Calculated properties

formula; space group; method; result
trigonal Ag2Li3F4; P-3m1; r2SCAN, quasi-harmonic to first order; "mean linear thermal expansion at 300 K by r2SCAN 31.3 10⁻⁶/K; mean Grüneisen parameter at 300 K by r2SCAN 2.12; thermal pressure coefficient at 300 K by r2SCAN 7.36 MPa/K"
Nd2Cu3Zn3Ge3; P-62m; r2SCAN, quasi-harmonic to first order; "mean linear thermal expansion at 300 K by r2SCAN 16.0 10⁻⁶/K; mean linear thermal expansion from 300 to 1000 K by r2SCAN 16.5 10⁻⁶/K; mean Grüneisen parameter at 300 K by r2SCAN 1.94; thermal pressure coefficient at 300 K by r2SCAN 4.35 MPa/K"
orthorhombic Be2ZnTe3; Cmc21; r2SCAN, quasi-harmonic to first order; "mean linear thermal expansion at 300 K by r2SCAN 9.0 10⁻⁶/K; mean linear thermal expansion from 300 to 1000 K by r2SCAN 10.2 10⁻⁶/K; mean Grüneisen parameter at 300 K by r2SCAN 0.99; thermal pressure coefficient at 300 K by r2SCAN 1.46 MPa/K"
hexagonal ZnNa6O4; P63mc; r2SCAN, quasi-harmonic to first order; "mean linear thermal expansion at 300 K by r2SCAN 19.9 10⁻⁶/K; mean Grüneisen parameter at 300 K by r2SCAN 1.26; thermal pressure coefficient at 300 K by r2SCAN 3.49 MPa/K"
WOs3; P63/mmc; r2SCAN, quasi-harmonic to first order; "mean linear thermal expansion at 300 K by r2SCAN 5.2 10⁻⁶/K; mean linear thermal expansion from 300 to 1000 K by r2SCAN 5.5 10⁻⁶/K; mean Grüneisen parameter at 300 K by r2SCAN 2.22; thermal pressure coefficient at 300 K by r2SCAN 6.17 MPa/K"
tetragonal PdZn2O3; P-4m2; r2SCAN, quasi-harmonic to first order; "mean linear thermal expansion at 300 K by r2SCAN 4.0 10⁻⁶/K; mean linear thermal expansion from 300 to 1000 K by r2SCAN 5.6 10⁻⁶/K; mean Grüneisen parameter at 300 K by r2SCAN 0.68; thermal pressure coefficient at 300 K by r2SCAN 1.85 MPa/K"
Y2Pt2O7; Fd-3m; r2SCAN, quasi-harmonic to first order; "mean linear thermal expansion at 300 K by r2SCAN 6.0 10⁻⁶/K; mean linear thermal expansion from 300 to 1000 K by r2SCAN 7.3 10⁻⁶/K; mean Grüneisen parameter at 300 K by r2SCAN 1.44; thermal pressure coefficient at 300 K by r2SCAN 3.70 MPa/K"
xenotime-type ScAsO4; -; r2SCAN, quasi-harmonic to first order; "mean linear thermal expansion at 300 K by r2SCAN 4.9 10⁻⁶/K; mean linear thermal expansion from 300 to 1000 K by r2SCAN 6.2 10⁻⁶/K; mean Grüneisen parameter at 300 K by r2SCAN 0.87; thermal pressure coefficient at 300 K by r2SCAN 2.25 MPa/K"